* Σ9 (221)[1-10] symmetric tilt grain boundary in CsCl-type NiAl: r2SCAN (remark: not checked against measurements; a lower structure may exist; the cut leaves faces that lie above the crystal's plain ones) interfacial work of separation 4.05 J/m^2
* Σ5 [001] (740)/(810) asymmetrical tilt grain boundary in face-centered cubic copper: r2SCAN (remark: not checked against measurements) interfacial work of separation 2.83 J/m^2
* 7.9 Si atoms per nm² between two CsCl-type RuAl(110) crystals, listed from the bottom up, close-packed rows parallel: r2SCAN (remark: this method missed its lab check; an idealized interface; the parted faces rebuild; it has moments that may be an artifact) W_sep (weakest cleavage plane) 4.16 J/m^2
* (31-43) TB in h.c.p. Ru: r2SCAN (remark: not checked against measurements) interfacial work of separation 4.78 J/m^2
* the Σ11 (441)/(-2-25)[1-10] asymmetric tilt grain boundary in fcc Al: r2SCAN (remark: not checked against measurements; a lower structure may exist; the work of separation may be too high; may not be converged) interfacial work of separation 1.67 J/m^2
* Σ31 (651)[-111] symmetric tilt grain boundary in fcc Ir: r2SCAN (remark: not checked against measurements) interfacial work of separation 4.51 J/m^2
* Σ9 (114)[1-10] symmetric tilt grain boundary in rock-salt MgO: PBEsol (remark: not checked against measurements) interfacial work of separation 2.12 J/m^2
* m-HfO2 (121) twin boundary: r2SCAN (remark: not checked against measurements) interfacial work of separation 2.17 J/m^2
* Σ5 (310)[001] symmetric tilt grain boundary in bcc Fe: RPBE (remark: not checked against measurements) interfacial work of separation 2.99 J/m^2
* metal-to-metal interface of fcc Rh(001) with an interfacial O dose of 15.6 × 10¹⁴ at/cm², listed from the bottom up, close-packed rows parallel: PBEsol (remark: the same calculation in r2SCAN missed its lab check; an idealized interface) W_sep (weakest cleavage plane) 1.53 J/m^2
* Pd3Si-terminated Fe2P-type Pd2Si(0001) / 2.8 O atoms per nm² / Pd3Si2-terminated Fe2P-type Pd2Si(0001) junction, listed from the bottom up, close-packed rows parallel, the two leads aligned: r2SCAN (remark: this method missed its lab check; an idealized interface; the parted faces rebuild; a lower structure may exist) W_sep (weakest cleavage plane) 2.53 J/m^2
* (30-35) twin in WC-type MoP: r2SCAN (remark: not checked against measurements) interfacial work of separation 3.48 J/m^2
* Σ53 (720)[001] symmetric tilt grain boundary in diamond-cubic Si: r2SCAN (remark: not checked against measurements) interfacial work of separation 2.64 J/m^2
* Σ17[001](530) symmetric tilt GB in BCC W: RPBE (remark: not checked against measurements) interfacial work of separation 4.41 J/m^2
* Σ3(55-1)/(117)[1-10] asymmetric tilt boundary of body-centered cubic molybdenum: r2SCAN (remark: not checked against measurements) interfacial work of separation 5.00 J/m^2
* Σ3 (111)[1-10] symmetric tilt grain boundary in rock-salt TiC: RPBE (remark: not checked against measurements) interfacial work of separation 8.15 J/m^2